First-principles data

NiMn$_2$(PO$_4$)$_3$ (space group #5)
functional: r2SCAN+U
electron mass (normal to the bc plane): 0.80 m_e
electron mass (along c): 2.8 m_e
electron mass (along b): 3.1 m_e

C3H5NO (space group P21/c)
functional: r2SCAN+rVV10
electron mass (along b): 2.8 m_e
electron mass (at 11° from [101]): 4.7 m_e
electron mass (along [10−1]): 11 m_e

TlGdW$_2$O$_8$ (space group #15)
functional: r²SCAN
electron mass (at 19° from c): 1.1 m_e
electron mass (at 19° from the normal to the bc plane): 2.8 m_e
electron mass (along b): 7.1 m_e

LaCuSnS3 (space group Cmcm)
functional: r²SCAN
electron mass (along a): 0.50 m_e
electron mass (along c): 2.0 m_e
electron mass (along b): 2.9 m_e

AgBiNiF$_6$ (space group #163)
functional: r2SCAN+U
electron mass (in the ab plane): 1.6 m_e
electron mass (along c): 1.7 m_e

RbAuNpTe$_3$ (space group #63)
functional: r2SCAN+rVV10
electron mass (along a): 2.5 m_e
electron mass (along c): 5.7 m_e
electron mass (along b): 9.2 m_e

Li$_2$ScSbSe$_4$ (space group #10)
functional: r²SCAN
electron mass (along b): 0.40 m_e
electron mass (along [101]): 1.0 m_e
electron mass (along [10−1]): 10 m_e

TeSe$_2$ (space group #5)
functional: r2SCAN+rVV10
electron mass (at 29° from the normal to the ab plane): 0.10 m_e
electron mass (at 29° from a): 0.21 m_e
electron mass (along b): 0.25 m_e

GdAg2FeO4 (space group P-3m1)
functional: r2SCAN+U
electron mass (in the ab plane): 6.3 m_e

Rb$_2$SnAs$_2$S$_6$ (space group #147)
functional: r2SCAN+rVV10
electron mass (in the ab plane): 0.33 m_e
electron mass (along c): 1.8 m_e

Rb$_2$CeAcS$_4$ (space group #10)
functional: r2SCAN+rVV10
electron mass (along b): 7.1 m_e
electron mass (at 7° from a): 13 m_e
electron mass (at 7° from the normal to the ab plane): 46 m_e

Br6 Na2 Rb1 U1 (space group R3, no. 146)
functional: r2SCAN+U
electron mass (along c): 28 m_e

RbCdCl3 (space group Pnma)
functional: r2SCAN+rVV10
electron mass (along b): 0.39 m_e
electron mass (along c): 0.47 m_e
electron mass (along a): 0.50 m_e

LiTlCe$_2$S$_4$ (space group #63)
functional: r2SCAN+rVV10
electron mass (along a): 0.70 m_e
electron mass (along b): 1.2 m_e
electron mass (along c): 36 m_e

Na$_2$SrMnI$_6$ (space group #146)
functional: r2SCAN+U+rVV10
electron mass (in the ab plane): 3.5 m_e
electron mass (along c): 8.9 m_e

Nd$_3$TaO$_7$ (space group #63)
functional: r²SCAN
electron mass (along c): 0.99 m_e
electron mass (along b): 2.7 m_e
electron mass (along a): 4.7 m_e

Hg$_3$GeS$_2$F$_6$ (space group #164)
functional: r2SCAN+rVV10
electron mass (in the ab plane): 0.56 m_e
electron mass (along c): 0.89 m_e

Mn2VO4 (space group Cm)
functional: r2SCAN+U
electron mass (at 18° from the normal to the ab plane): 1.0 m_e
electron mass (along b): 5.4 m_e
electron mass (at 18° from a): 8.9 m_e

RbNaCuBr$_4$ (space group #2)
functional: r2SCAN+rVV10
electron mass (along a): 0.80 m_e
electron mass (at 11° from the normal to the ab plane): 44 m_e

CaAl2Si2-type BaCd$_2$As$_2$
functional: r2SCAN+rVV10
electron mass (in the ab plane): 0.094 m_e
electron mass (along c): 4.0 m_e

Lu2CuB4O10 (space group P21/c)
functional: r²SCAN
electron mass (at 12° from [10−1]): 10 m_e
electron mass (along b): 21 m_e
electron mass (at 26° from [101]): 25 m_e

Y$_2$H$_4$Se (space group #166)
functional: r²SCAN
electron mass (in the ab plane): 0.68 m_e
electron mass (along c): 0.45 m_e

Rb2CaPaS4 (space group P2/m)
functional: r2SCAN+rVV10
electron mass (along [101]): 1.2 m_e
electron mass (along b): 2.6 m_e
electron mass (at 5° from [10−1]): 5.4 m_e

GaPaS$_4$ (space group #141)
functional: r²SCAN
electron mass (in the ab plane): 3.1 m_e
electron mass (along c): 0.50 m_e